{"formula": "Ga3InPSb3", "sg": "Amm2", "case": "biaxially strained by +1.5% in the (100) plane", "xc": "r2SCAN", "remark": "doubtful", "absorption index k at 589 nm": 1.247}
{"formula": "CdPb3Se4", "sg": "Amm2", "case": "external pressure of 2 GPa", "xc": "evGW0@PBEsol", "remark": "doubtful", "absorption index k at 589 nm": 1.537}
{"formula": "Rh5GaAs", "sg": "P4/mmm", "xc": "r2SCAN", "remark": "doubtful: two programs disagree under PBEsol", "absorption index k at 589 nm": 4.168, "refractive index n (λ = 193 nm)": 1.424}
{"formula": "CuAg3S2", "sg": "I4_1/a", "case": "biaxially strained by +0.8% in the (001) plane", "xc": "r2SCAN", "remark": "doubtful", "absorption index k at 589 nm": 0.479}
{"formula": "Sn2CrHf6", "sg": "P-62m", "xc": "r2SCAN", "remark": "doubtful: two programs disagree under PBEsol", "absorption index k at 589 nm": 2.653}
{"formula": "Lu2S3", "sg": "Pnma", "xc": "HSE06+D3(BJ)", "remark": "doubtful", "absorption index k at 589 nm": 0.060}
{"formula": "ordered Nb0.8Ta0.2W", "sg": "P4/mmm", "xc": "v2-sregTM", "remark": "doubtful", "absorption index k at 589 nm": 3.190}
{"formula": "ZnHg2SeTe2", "sg": "P3m1", "case": "external pressure of 4 GPa", "xc": "TASK", "remark": "doubtful", "absorption index k at 589 nm": 0.594}
{"formula": "Ta6Hf2SiGe3", "sg": "C2", "xc": "r2SCAN", "remark": "doubtful: two programs disagree under PBEsol", "absorption index k at 589 nm": 2.721}
{"formula": "Mo2TaSi2C5", "sg": "P3m1", "xc": "PBEsol", "remark": "doubtful: two programs disagree under PBEsol", "absorption index k at 589 nm": 2.079}
{"formula": "YLuN2", "sg": "P-3m1", "case": "at 12 GPa", "xc": "HSE06", "remark": "doubtful", "absorption index k at 589 nm": 0.968}
{"formula": "Al7N2P5", "sg": "I-4m2", "case": "cell parameters taken from Ga7N2P5", "xc": "r2SCAN", "remark": "doubtful", "absorption index k at 589 nm": 0.093}